{"formula": "amorphous phase of InGaZnO₄ (3 K/ps quench)", "case": "Ga atom (bonded to 4 O; 3.30 Å from the defect) at interstitial H (charge -1; as H on metal; nearest metals Zn at 1.7 Å, Ga at 1.8 Å, Ga at 3.0 Å, Zn at 3.3 Å and Ga at 3.3 Å)", "xc": "HSE06 on r²SCAN geometries", "remark": "such values missed their lab check; a learned potential made the glass; usually not the lowest form at this charge; includes a lasting rearrangement of the glass", "⁷¹Ga C_Q [MHz]": 10.8}